| Compound | Space group | Case | Method | Remark | Result |
|---|---|---|---|---|---|
| trigonal In3Al3Sb2As4 | P3m1 | under 4 GPa | GGA-PBEsol | - | lowest optical phonon at the zone centre (negative if imaginary) 26.57 cm⁻¹ |
| cubic TiCo4Ga | F-43m | constrained to the LuCo4Ga lattice | GGA-PBEsol | doubtful | lowest optical phonon at the zone centre (negative if imaginary) 78.79 cm⁻¹ |
| cubic ZrW | Fd-3m | - | GGA-PBEsol | - | lowest optical phonon at the zone centre (negative if imaginary) 127.5 cm⁻¹ |
| WNb2Si2 | P4/mbm | - | PET-MAD-S 1.6 (machine-learned potential) | - | lowest optical phonon at the zone centre (negative if imaginary) 104.8 cm⁻¹ |
| 1T-tantalum disulfide | - | - | r²SCAN+D3(BJ) | - | lowest optical phonon at the zone centre (negative if imaginary) 224.9 cm⁻¹ |
| Zr3SnH | Pm-3m | - | HSE | - | lowest optical phonon at the zone centre (negative if imaginary) 146.0 cm⁻¹ |
| TaFePtPd | I-4m2 | +2% biaxial strain in the (001) plane | GGA-PBEsol | - | lowest optical phonon at the zone centre (negative if imaginary) 121.0 cm⁻¹ |
| rhombohedral La2ZnNiO6 | R-3 | - | r²SCAN | - | lowest optical phonon at the zone centre (negative if imaginary) 67.82 cm⁻¹ |
| orthorhombic KZrF5 | Immm | - | r²SCAN | - | lowest optical phonon at the zone centre (negative if imaginary) 30.00 cm⁻¹; mean electronic relative permittivity 1.868; long-wavelength refractive index (mean over directions) 1.367 |
| rhombohedral Li2AgBiBr6 | R3 | (0001)-plane biaxial strain: +3%, cell clamped out of plane | GGA-PBEsol | - | lowest optical phonon at the zone centre (negative if imaginary) 38.77 cm⁻¹; mean electronic relative permittivity 4.927; long-wavelength refractive index (mean over directions) 2.220; birefringence (extraordinary less ordinary index) 0.010 |
| monoclinic Al4N2PAs | Pm | - | HSE | - | lowest optical phonon at the zone centre (negative if imaginary) 89.31 cm⁻¹ |
| hexagonal zinc telluride | P6422 | (11-20) biaxial strain, ε = +1.2% | SevenNet-0+D3(BJ) (machine-learned potential) | - | lowest optical phonon at the zone centre (negative if imaginary) 33.98 cm⁻¹ |
| tetragonal CoZn3 | I4/mmm | - | GGA-PBEsol | - | lowest optical phonon at the zone centre (negative if imaginary) 140.3 cm⁻¹ |
| LiBiCl6 | P312 | - | LDA | - | lowest optical phonon at the zone centre (negative if imaginary) 44.37 cm⁻¹ |
| trigonal Al3B3As4Sb2 | P3m1 | - | GGA-PBEsol | - | lowest optical phonon at the zone centre (negative if imaginary) 37.72 cm⁻¹ |
| monoclinic Ba2YAg5S6 | C2/m | - | GGA-PBEsol | - | lowest optical phonon at the zone centre (negative if imaginary) 36.16 cm⁻¹; mean electronic relative permittivity 7.748; long-wavelength refractive index (mean over directions) 2.784 |
| orthorhombic SrCaAuZn | Amm2 | - | PET-OMAD-S (machine-learned potential) | - | lowest optical phonon at the zone centre (negative if imaginary) 79.16 cm⁻¹ |
| trigonal CaV2PdO8 | P-3 | - | PET-MAD-S 1.6 (machine-learned potential) | - | lowest optical phonon at the zone centre (negative if imaginary) -30.68 cm⁻¹ |
| AuAg2 | C2/m | -2.25% biaxial strain in the (001) plane | EAM (force field) | - | lowest optical phonon at the zone centre (negative if imaginary) 61.26 cm⁻¹ |
| orthorhombic BaAu2SnTe4 | I222 | - | MACE-MPA-0 (machine-learned potential) | - | lowest optical phonon at the zone centre (negative if imaginary) 19.69 cm⁻¹ |
| tetragonal Sc3CoIn2 | P4/mmm | (110)-plane biaxial strain: +2.4%, cell clamped out of plane | r²SCAN | - | lowest optical phonon at the zone centre (negative if imaginary) 70.15 cm⁻¹ |
| monoclinic CsH2N | Cm | - | vdW-DF2 | - | lowest optical phonon at the zone centre (negative if imaginary) 33.52 cm⁻¹ |
| rhombohedral TaNb3C3 | R3m | - | GGA-PBEsol | - | lowest optical phonon at the zone centre (negative if imaginary) 74.02 cm⁻¹; resistivity from phonons at 300 K (in the basal plane) 67.06 μΩ cm; resistivity from phonons at 300 K (along c) 107.9 μΩ cm; electron-phonon coupling constant λ 0.556; electrons' mean free path at 300 K 3.997 nm |
| orthorhombic Mn2OsSi | Pmmm | (100) biaxial strain, ε = +2.4% | r²SCAN | doubtful: the run may have ended in a false, metastable or unconverged electronic or spin state | lowest optical phonon at the zone centre (negative if imaginary) 60.61 cm⁻¹ |
| hexagonal ZrO | P-62m | - | PET-MAD-S 1.6 (machine-learned potential) | - | lowest optical phonon at the zone centre (negative if imaginary) 196.7 cm⁻¹ |
| tetragonal Ti3CuAl2 | P4/mmm | - | optPBE-vdW | - | lowest optical phonon at the zone centre (negative if imaginary) 115.3 cm⁻¹ |
| tetragonal Ba2PdH4 | I4/mmm | - | vdW-DF-cx | - | lowest optical phonon at the zone centre (negative if imaginary) 72.33 cm⁻¹ |
| SO3 | P21/c | +2% biaxial strain in the (010) plane | r²SCAN+D3(BJ) | - | lowest optical phonon at the zone centre (negative if imaginary) 41.80 cm⁻¹ |
| Zn2GeS4 | I-42m | - | GGA-PBEsol | - | lowest optical phonon at the zone centre (negative if imaginary) 100.5 cm⁻¹ |
| Cd2Sn2SSe3 | Pmm2 | - | r²SCAN | - | lowest optical phonon at the zone centre (negative if imaginary) -111.0 cm⁻¹ |
| velikite (Cu2HgSnS4) | - | - | PET-OMat-S (machine-learned potential) | - | lowest optical phonon at the zone centre (negative if imaginary) 43.55 cm⁻¹ |
| SrLu2S2H4 | I4/mmm | - | r²SCAN+D3(BJ)-ATM | - | lowest optical phonon at the zone centre (negative if imaginary) 72.44 cm⁻¹; mean electronic relative permittivity 6.197; long-wavelength refractive index (mean over directions) 2.489; birefringence (extraordinary less ordinary index) -0.048 |